At the DFT (r2SCAN) level, HfAs (space group P2<sub>1</sub>3, no. 198) shows a net moment of 0.00 μB/atom.

According to DFT (r2SCAN), Nd<sub>2</sub>NiAl<sub>4</sub>Ge<sub>2</sub> (space group I4/mmm, no. 139) (remark: 4f moments left out) has a net moment of 0.00 μB/atom.

According to r2SCAN+U, AlMoO<sub>4</sub> (space group Cmmm, no. 65) has a net moment of 0.00 μB/atom.

According to hybrid DFT (HSE06), RbLuO2 (space group R-3m) has a net moment of 0.00 μB/atom.

According to r2SCAN+rVV10, Cd<sub>2</sub>Sb<sub>2</sub>AsCl (space group C2/c, no. 15) has a net moment of 0.00 μB/atom.

At the DFT (r2SCAN) level, Gd<sub>2</sub>WO<sub>6</sub> (space group P2<sub>1</sub>2<sub>1</sub>2<sub>1</sub>, no. 19) (remark: the magnetic order is undecided) shows a net moment of 0.00 μB/atom.

According to hybrid DFT (HSE06), Cd<sub>8</sub>Te<sub>7</sub>S (space group F-43m, no. 216) has a net moment of 0.00 μB/atom.

At the DFT (r2SCAN) level, Y<sub>2</sub>RhGe (space group Amm2, no. 38) shows a net moment of 0.00 μB/atom.

At the r2SCAN+U level, WMnSr2O6 (space group P2_1/c, #14) shows a net moment of 0.00 μB/atom.

According to DFT (r2SCAN), Y6IrCd5 (space group Immm) has a net moment of 0.00 μB/atom.

According to DFT (r2SCAN), LaPdSbO6 (space group P312) has a net moment of 0.00 μB/atom.

According to optB86b-vdW, Si<sub>2</sub>Te (space group Cmcm, no. 63) has a net moment of 0.00 μB/atom.

According to DFT (r2SCAN), B2 FeRh (space group Pm-3m) has a net moment of 2.21 μB/atom. As measured, it has a saturation moment per atom of 1.85 μB (CsCl-type, polycrystal, 52.0 at.% Rh; high-temperature ferromagnetic phase, extrapolated to 0 K, magnetization).

At the DFT (r2SCAN) level, Ni<sub>2</sub>Zn<sub>2</sub>Ge (space group P-3m1, no. 164) shows a net moment of 0.00 μB/atom.

According to hybrid DFT (HSE06), LuYO<sub>2</sub>(O<sub>2</sub>) (space group P3m1, no. 156) has a net moment of 0.00 μB/atom.

At the DFT (r2SCAN) level, NiAs-type manganese monoantimonide shows a net moment of 1.86 μB/atom. In the lab, it shows a saturation moment per atom of 1.75 μB (0 K).

According to r2SCAN+rVV10, CdSbP (space group C2, no. 5) has a net moment of 0.00 μB/atom.

According to DFT (r2SCAN), ErAuAl<sub>4</sub>Ge<sub>2</sub> (space group R-3m, no. 166) (remark: 4f moments left out) has a net moment of 0.00 μB/atom.

According to DFT (r2SCAN), post-perovskite CaPtO<sub>3</sub> has a net moment of 0.00 μB/atom.

According to DFT (r2SCAN), Fe<sub>7</sub>GaAl<sub>4</sub> (space group Cm, no. 8) (remark: the magnetic order is undecided) has a net moment of 0.00 μB/atom.

According to DFT (r2SCAN), FeIrO<sub>4</sub> (space group Cmmm, no. 65) has a net moment of 0.52 μB/atom.

At the hybrid DFT (HSE06) level, diyttrium tritelluride (space group Fddd, no. 70) shows a net moment of 0.00 μB/atom.

According to DFT (r2SCAN), V2Fe3Si (space group I41/amd) has a net moment of 0.97 μB/atom.

At the r2SCAN+U level, Sr<sub>12</sub>Co<sub>10</sub>O<sub>27</sub> (space group P1, no. 1) shows a net moment of 0.00 μB/atom.

According to hybrid DFT (HSE06), SrMg<sub>2</sub>O<sub>3</sub> (space group Immm, no. 71) has a net moment of 0.00 μB/atom.

According to DFT (r2SCAN), Ti<sub>6</sub>Ni<sub>7</sub> (space group I4/mmm, no. 139) has a net moment of 0.00 μB/atom.

According to DFT (r2SCAN), MnFeCo<sub>2</sub> (space group P4/mmm, no. 123) has a net moment of 2.27 μB/atom.

According to DFT (r2SCAN), Au<sub>2</sub>SiO<sub>3</sub> (space group Cmcm, no. 63) has a net moment of 0.00 μB/atom.

At the DFT (r2SCAN) level, Sr<sub>2</sub>Ge<sub>3</sub> (space group Cmcm, no. 63) shows a net moment of 0.00 μB/atom.

According to DFT (r2SCAN), Na<sub>7</sub>Cd (space group Fm-3m, no. 225) has a net moment of 0.00 μB/atom.

At the r2SCAN+rVV10 level, BaSr3O4 (space group Pm-3m) shows a net moment of 0.00 μB/atom.

According to DFT (r2SCAN), Li2CrO4 (space group Pmn21) has a net moment of 0.00 μB/atom.